[GGA-PBEsol] Mo2CSi (space group Pmn21): DOS near E_F (about ±0.2 eV) = 0.586 states/eV per atom
[GGA-PBE] cubic Ru2FeSi(110) surface (space group Fm-3m), film 6.3 angstroms in thickness: DOS near E_F (about ±0.2 eV) = 0.960 states/eV per atom, spin polarisation of the electronic states near the Fermi level = 6.17 %, maximum spin magnetic moment on a single atom = 3.011 μB
[GGA-PBEsol] orthorhombic TiPdSi2(010) surface (space group Pmc2_1), film 9.5 angstroms in thickness: DOS near E_F (about ±0.2 eV) = 0.555 states/eV per atom
[GGA-PBEsol] Te, (0001)-cut slab, thickness ≈ 12 Å, S substituted for the outermost Te (remark: doubtful): DOS near E_F (about ±0.2 eV) = 0.112 states/eV per atom
[GGA-PBE] LuGa3, (111)-cut slab, thickness ≈ 10 Å, Tl substituted for the outermost Ga: DOS near E_F (about ±0.2 eV) = 0.465 states/eV per atom
[GGA-PBEsol] MnP-type NiSi(001) surface (space group Pnma), film 11.1 angstroms in thickness: DOS near E_F (about ±0.2 eV) = 0.379 states/eV per atom
[GGA-PBEsol] tetragonal CrFeAs(100) surface (space group P4/nmm), film 8.9 angstroms in thickness (remark: doubtful): DOS near E_F (about ±0.2 eV) = 1.008 states/eV per atom, spin polarisation of the electronic states near the Fermi level = -2.74 %, maximum spin magnetic moment on a single atom = 2.700 μB
[rev-vdW-DF2] MoB2, (11-20)-cut slab, thickness ≈ 11 Å, Nb substituted for the outermost Mo: DOS near E_F (about ±0.2 eV) = 0.440 states/eV per atom
[GGA-PBE] orthorhombic Pd4ZnAl(100) surface (space group Pmn2_1), film 6.1 angstroms in thickness: DOS near E_F (about ±0.2 eV) = 0.434 states/eV per atom
[LDA] β-tin-type InSb(100) surface, film 8.7 angstroms in thickness: DOS near E_F (about ±0.2 eV) = 0.394 states/eV per atom
[r²SCAN] HfPtBi (space group I4mm), (110) surface, 12.1 Å film (remark: doubtful): DOS near E_F (about ±0.2 eV) = 0.495 states/eV per atom
[r2SCAN+D3(BJ)] monoclinic NbWS2Te2 (space group Cm), two-dimensional crystal, 1L: DOS near E_F (about ±0.2 eV) = 0.585 states/eV per atom
[GGA-PBEsol] monoclinic PtNiGeSi(010) surface (space group P2_1/m), film 3.6 angstroms in thickness (remark: doubtful): DOS near E_F (about ±0.2 eV) = 0.367 states/eV per atom
[r²SCAN] tetragonal Zr2N(100) surface (space group P4_2/mnm), film 13.4 angstroms in thickness: DOS near E_F (about ±0.2 eV) = 0.671 states/eV per atom
[optB86b-vdW] ordered W0.5Mo0.5Si2, (100)-cut slab, approximately 8 Å in thickness, {001}-oriented in the parent tetragonal frame, aluminum in place of the outermost silicon: DOS near E_F (about ±0.2 eV) = 0.762 states/eV per atom
[GGA-PBE] orthorhombic HfZrN(100) surface (space group Pmn2_1), film 4.9 angstroms in thickness: DOS near E_F (about ±0.2 eV) = 0.919 states/eV per atom